DFT results

| Formula | Space group | Theory | Heat of formation [eV per atom] |
|---|---|---|---|
| CsRbCaI4 | I4mm | DFT-LDA | -1.92 |